- a-In–Ga–Zn–O with cation ratio In:Ga:Zn = 1:3:2, O atom (bonded to 2 Ga and 1 Zn at 1.84 to 1.95 Å), no defects, quench #1: DFT-r2SCAN (remark: such values missed their lab check; a learned potential made the glass) NQCC C_Q for ¹⁷O -2.69 MHz, electric field gradient asymmetry parameter 0.55
- a free-standing (010) film of 4 cation layers cut from polar orthorhombic (Pca21) ZrO2, polar axis c, in-plane lattice relaxed, with areas as cut, bare: r2SCAN+rVV10 (remark: this method missed its lab check) Δd_1,2/d_bulk (cation layers counted from the surface, average of both surfaces) -4.3 %, Δd_2,3/d_bulk (cation layers counted from the surface, average of both surfaces) 0.5 %
- initially bare GaAs(110), after adsorbing 3.0 Cl per nm², 1.35 nm² cell: r2SCAN+rVV10 (remark: a rebuilt layer, which a real surface needn't reach) number of back bonds broken in the simulation cell 2
- wurtzite Al0.67Sc0.33N with Zn on 2.08% of the cation sites and O on 2.08% of the anion sites, stress-free, one quasi-random Al31Sc16ZnN47O cell: r2SCAN+rVV10 density 3.451 g/cc, effective polar optical phonon frequency in the plane normal to c 609 cm⁻¹, effective polar phonon frequency (∥ c) 469 cm⁻¹
- one Cl atom replacing one O atom in amorphous In-Ga oxide (In:Ga atomic ratio 1:2), charge -1, as a chloride ion, with two electrons trapped near it, with Cl bonded to Ga at 2.19 Å, In at 2.93 Å, In at 2.96 Å: DFT-r2SCAN (remark: a learned potential made the glass) harmonic frequency of the defect's highest localized mode with the host clamped 325 cm⁻¹, Bader charge of that Cl -0.62 e
- gas-phase reaction WF6(thf) → WF6 + THF, thf: tetrahydrofuran: r2SCAN-D4//PBE0-D3(BJ) (remark: this method missed its lab check) bond-breaking enthalpy at 298 K 21.2 kJ/mol
- beta-Si3N4, C–H defect pair (C_{Si}–H_{i}), charge +1, atom: C with 3 N at 1.37 to 1.41 Å, part of the defect: r2SCAN ΔSCF (remark: such values missed their lab check) initial-state C 1s binding-energy shift with respect to the C_Si defect with charge 0 0.22 eV
- gas-phase ion-pair formation e⁻ + AlCl(OSiMe3) → AlCl⁻ + OSiMe3⁺ (rearranged) + e⁻: B2GP-PLYP-D3(BJ)//ωB97X-D3(BJ) (remark: not checked against measurements) thermochemical onset at 0 K 9.61 eV
- non-crystalline TiO2 with 4.1 surface OH groups per square nanometer, reaction [C2H3O2]* + Hf(NMe2)4 → NMe2* + [C2H3O2]Hf(NMe2)3* (Hf(NMe2)4 = tetrakis(dimethylamido)hafnium) at a full inhibitor layer of acetic acid (bound by AcOH + OH* → C2H3O2* + H2O; 4.1 per nm²), cell footprint 1.46 nm²: optB88-vdW//r2SCAN+rVV10 (remark: not checked against measurements; a higher saddle may lie on the way; an unconfirmed saddle; one patch of a glass that a learned potential made) transition-state level, with the zero of energy at the separated reactants -0.52 eV, energy barrier with respect to the adsorbed state 0.68 eV
- the reaction MoCp(CO)2(NO)* → Mo(cyclo[CCHCHCHCH])(CO)2(NO)* + H* on Mo(321): RPBE//rev-vdW-DF2 (remark: it probably has a faster way to split) activation energy (Ea) relative to the adsorbed reactant state 1.38 eV, transition-state energy relative to the gas-phase reactant -1.90 eV
- quartz (SiO2) (P3221), vacancy–H defect pair (V_{O}–H_{i}), lowest formation energy configuration for each q: DD-r2SCAN (remark: not checked against measurements) charge-state +1 relaxation volume, Fermi level pinned to the valence band edge -6.8 Å^3, relaxation volume of the defect with charge +1, electron chemical potential at the CBM 13.9 Å^3, gradient of formation energy against tensile biaxial strain, (001) plane, charge +1, p-type limit (EF at VBM) 25 meV/%, strain derivative of the defect formation energy for uniaxial stress along [100] (tensile strain positive), charge state +1, EF at the VBM, minimum over defect orientations -25 meV/%, max ∂E_form/∂ε for [100] uniaxial stress, tension positive, maximum taken over orientations, charge state q = +1, εF = VBM 49 meV/%
- aqueous Si-O scission with HF2⁻ as the etching species (Si(OSiH3)2(OH)-OSiH3 cluster for SiO2), explicit solvation by 3 further H2O, 1 mol dm⁻³ etchant, by an associative mechanism: DLPNO-CCSD(T)/CBS//B3LYP-D4 plus ωB97M-V/SMD solvation (remark: this method missed its lab check) free energy of the pre-reaction complex with respect to the isolated reactants at 25 °C 23.9 kJ/mol, Gibbs energy change at 25 °C on going from the separated reactants to transition state 1 (Si-F formation accompanied by 2 H transfers) 58.2 kJ/mol, ΔG for forming the first intermediate, an adduct, from the separate reactants at 25 °C 38.3 kJ/mol, relative free energy of the second transition structure (H transfer) at 25 °C, with the sum of the isolated reactants set to zero 47.1 kJ/mol, G(INT2, adduct) − G(separated reactants) at 25 °C 43.6 kJ/mol, ΔG(separated reactants → Si-O cleavage TS3) at 25 °C 52.6 kJ/mol